DFT results

crystal & case & method & remark & ¹⁷O QCC (C_Q) [MHz] \\
\hline
InGaZnO4 in the amorphous phase & O atom (bonded to 1 In, 1 Ga and 1 Zn; 2.58 Å from the defect) at interstitial H (charge -1; as H on metal; nearest metals Zn at 1.6 Å, Ga at 1.8 Å, Ga at 2.7 Å, In at 3.1 Å and Ga at 3.3 Å) & LAK on r²SCAN geometries & such values missed their lab check; a learned potential made the glass; usually not the lowest form at this charge & 4.42 \\